{"compound": "cubic LiYPdPb", "space_group": "F4̄3m", "method": "SevenNet-0 (machine-learned potential)", "shear modulus (Hill average) [GPa]": 16.38, "Young's modulus (Hill average) [GPa]": 45.80, "elastic constant C11 [GPa]": 83.82, "elastic constant C12 [GPa]": 70.33, "elastic constant C44 [GPa]": 29.23, "Poisson's ratio (Hill average)": 0.398}
{"compound": "CdHgZn2S4", "space_group": "Cm", "method": "MACE-MPA-0+D3(BJ) (machine-learned potential)", "shear modulus (Hill average) [GPa]": 20.42, "Young's modulus (Hill average) [GPa]": 55.62, "Poisson's ratio (Hill average)": 0.362, "longitudinal speed of sound in a polycrystal [km/s]": 4.220, "transverse speed of sound in a polycrystal [km/s]": 1.961, "elastic Debye temperature [K]": 233.4}
{"compound": "orthorhombic BaSrAg₄Ge₂Si₂", "space_group": "Amm2", "method": "PET-OMAD-S (machine-learned potential)", "shear modulus (Hill average) [GPa]": 39.01, "Young's modulus (Hill average) [GPa]": 98.72, "highest zone-centre vibration of the computed cell [cm⁻¹]": 317.1, "energy of mixing from SrAg2GeSi and BaAg2GeSi in the I4mm structure [meV/atom]": 4.155, "Poisson's ratio (Hill average)": 0.265, "longitudinal speed of sound in a polycrystal [km/s]": 4.228}
{"compound": "Cs2Na3AgF6", "space_group": "C2", "method": "PBEsol", "shear modulus (Hill average) [GPa]": 14.83, "Young's modulus (Hill average) [GPa]": 39.24, "Poisson's ratio (Hill average)": 0.323, "longitudinal speed of sound in a polycrystal [km/s]": 3.605, "transverse speed of sound in a polycrystal [km/s]": 1.843}
{"compound": "cubic BeZn₃S₄", "space_group": "P4̄3m", "method": "PET-OMat-S+D3(BJ) (machine-learned potential)", "shear modulus (Hill average) [GPa]": 39.40, "Young's modulus (Hill average) [GPa]": 101.7, "highest zone-centre vibration of the computed cell [cm⁻¹]": 514.0, "energy of mixing from ZnS and BeS in the F-43m structure [meV/atom]": 20.36, "Poisson's ratio (Hill average)": 0.291, "longitudinal speed of sound in a polycrystal [km/s]": 5.891}
{"compound": "tetragonal AgAlSnS₄", "space_group": "I4̄", "method": "MACE-MPA-0+D3(BJ) (machine-learned potential)", "shear modulus (Hill average) [GPa]": 15.84, "Young's modulus (Hill average) [GPa]": 41.62, "elastic constant C11 [GPa]": 52.56, "elastic constant C12 [GPa]": 24.39, "elastic constant C13 [GPa]": 33.66, "elastic constant C33 [GPa]": 47.38}
{"compound": "rhombohedral In₂Al₂AsSb₃", "space_group": "R3m", "method": "PBEsol", "shear modulus (Hill average) [GPa]": 24.44, "Young's modulus (Hill average) [GPa]": 63.04, "elastic constant C11 [GPa]": 84.92, "elastic constant C12 [GPa]": 33.74, "elastic constant C13 [GPa]": 28.73, "elastic constant C33 [GPa]": 97.56}
{"compound": "Lu2SbTe", "space_group": "R3m", "method": "PET-MAD-S 1.6 (machine-learned potential)", "shear modulus (Hill average) [GPa]": 38.54, "Young's modulus (Hill average) [GPa]": 96.79, "elastic constant C11 [GPa]": 105.7, "elastic constant C12 [GPa]": 36.71, "elastic constant C13 [GPa]": 48.58, "elastic constant C33 [GPa]": 118.1}